When the (110) surface plane of tetragonal Ru-Pt-Ni-Al compound RuPtNi2Al4 [P4mm, #99] (10.6 Å film) is calculated with DFT (PBEsol), the surface energy σ is 1.8 J/m2. When the (110) surface plane of tetragonal Mg-Y compound MgY2 [P4/mmm, #123] (10.3 Å film) is calculated with PET-MAD-S 1.6 (machine-learned potential), the surface energy σ is 1.0 J/m2. We ran r2SCAN meta-GGA on the (001) surface plane of monoclinic GeO2 (9.6 Å film) and found that its surface energy σ is 1.4 J/m2. When the (100) surface of LaCoNiAs2 [I-4m2] (6.1 Å film) is calculated with HISS (remark: doubtful: it includes the strain energy of another functional's geometry), the surface energy σ is 1.2 J/m2. When the (110) surface plane of orthorhombic barium yttrium silver selenide BaYAgSe3 [Cmcm, #63] (12.1 Å film) is calculated with DFT-LDA (remark: doubtful: it includes the strain energy of another functional's geometry), the surface energy σ is 0.8 J/m2. We ran r²SCAN+rVV10 on the (110) surface plane of cubic Ti-Ni-Cu-Al compound TiNiCuAl [F-43m, #216] (10.4 Å film) (remark: doubtful: it includes the strain energy of another functional's geometry) and found that its surface energy σ is 2.3 J/m2. We ran SevenNet-l3i5 (machine-learned potential) on the (100) surface plane of tetragonal Ba-La-Au compound BaLaAu4 [I-4m2, #119] (8.4 Å film) and found that its surface energy σ is 0.4 J/m2. We ran r²SCAN+rVV10 on the (001) surface of TiAl2 [I41/amd] (18.1 Å film) (remark: doubtful: it includes the strain energy of another functional's geometry) and found that its surface energy σ is 1.9 J/m2. We ran r2SCAN meta-GGA on the (001) surface plane of NaCl-type BiGd (15.7 Å film) (remark: doubtful: it includes the strain energy of another functional's geometry) and found that its surface energy σ is 0.5 J/m2. When the (100) surface of V5Cr [Cmmm] (10.4 Å film) is calculated with HSE06 hybrid DFT (remark: doubtful: it includes the strain energy of another functional's geometry), the surface energy σ is 2.9 J/m2. We ran r2SCAN meta-GGA on the (001) surface plane of triclinic yttrium nickel bromide Y6NiBr10 [P-1, #2] (8.3 Å film) and found that its surface energy σ is 0.1 J/m2. We ran PET-MAD-S 1.6 (machine-learned potential) on the (110) surface of Cs3BAs2 [C2/c] (6.7 Å film) and found that its surface energy σ is 0.2 J/m2. When the (001) surface plane of tetragonal Rh-Zn-In compound Rh2ZnIn5 [P42/m, #84] (7.1 Å film) is calculated with r²SCAN+rVV10, the surface energy σ is 1.4 J/m2. We ran BEEF-vdW on the (10-10) surface of Cu3Zn [P63/mmc] (8.8 Å film) (remark: doubtful: it includes the strain energy of another functional's geometry) and found that its surface energy σ is 1.1 J/m2. We ran MACE-MPA-0 (machine-learned potential) on the (101) surface of Sc5PtAu4 [P4/mmm] (9.9 Å film) and found that its surface energy σ is 1.2 J/m2. When the (10-10) surface plane of trigonal indium gallium aluminum nitride InGa3Al2N6 [P31m, #157] (4.8 Å film) is calculated with r²SCAN+rVV10, the surface energy σ is 2.4 J/m2. When the (100) surface of B19 TiAu [Pmma] (18.4 Å film) is calculated with HSE06 hybrid DFT (remark: doubtful: it includes the strain energy of another functional's geometry), the surface energy σ is 1.6 J/m2. We ran DFT (PBEsol) on the (010) surface plane of monoclinic La-Co-Al compound LaCoAl [P21/c, #14] (8.8 Å film) and found that its surface energy σ is 1.2 J/m2. We ran DFT-LDA on the (100) surface plane of tetragonal hafnium aluminum phosphide Hf4AlP [I422, #97] (16.3 Å film) (remark: doubtful: it includes the strain energy of another functional's geometry) and found that its surface energy σ is 2.7 J/m2. When the (11-20) surface plane of trigonal Ag-Cu-Al compound AgCuAl4 [P3m1, #156] (4.2 Å film) is calculated with SevenNet-l3i5 (machine-learned potential) (remark: doubtful: the cells may differ in a second way, such as a distortion that only some of them made, so their differences needn't come from the stated change), the surface energy σ is 1.0 J/m2. We ran r²SCAN+SOC on the (110) surface plane of monoclinic Ti-Ta-Al compound Ti4TaAl5 [P2/m, #10] (7.7 Å film) and found that its surface energy σ is 2.2 J/m2. When the (10-10) surface plane of trigonal scandium silver selenide ScAgSe2 [P-3m1, #164] (10.0 Å film) is calculated with MACE-MPA-0 (machine-learned potential), the surface energy σ is 0.5 J/m2. We ran PET-OMat-S (machine-learned potential) on the (010) surface plane of monoclinic yttrium molybdenum nitride YMoN3 [P21/m, #11] (7.3 Å film) and found that its surface energy σ is 1.0 J/m2. When the (11-20) surface of RhCoPt2 [R-3m] (6.7 Å film) is calculated with DFT (PBEsol), the surface energy σ is 2.5 J/m2. When the (101) surface plane of tetragonal palladium selenide PdSe [P42/mmc, #131] (6.3 Å film) is calculated with r2SCAN meta-GGA, the surface energy σ is 0.5 J/m2. We ran DFT (PBEsol) on the (10-10) surface plane of trigonal Cd6SSe5 [P31m, #157] (6.4 Å film) and found that its surface energy σ is 0.3 J/m2. We ran PET-OMat-S (machine-learned potential) on the (001) surface plane of tetragonal Cr-Al compound CrAl [P4/nmm, #129] (11.6 Å film) and found that its surface energy σ is 1.1 J/m2. We ran DFT (PBEsol) on the (0001) surface of Ti6Bi2N [P-3m1] (4.8 Å film) and found that its surface energy σ is 1.5 J/m2. When the (11-20) surface plane of trigonal CsGeSbBr6 [P312, #149] (7.2 Å film) is calculated with r2SCAN meta-GGA, the surface energy σ is 0.0 J/m2. When the (11-20) surface plane of trigonal rubidium mercury bismuth bromide RbHgBiBr6 [P312, #149] (14.6 Å film) is calculated with DFT (PBEsol) (remark: doubtful: the cells may differ in a second way, such as a distortion that only some of them made, so their differences needn't come from the stated change), the surface energy σ is 0.1 J/m2. When the (11-20) surface plane of rhombohedral Cd3Mg2S4Se [R3m, #160] (8.2 Å film) is calculated with r2SCAN meta-GGA, the surface energy σ is 0.5 J/m2. We ran DFT (PBEsol) on the (010) surface of Nb3WMo6 [P21/m] (8.9 Å film) and found that its surface energy σ is 3.0 J/m2.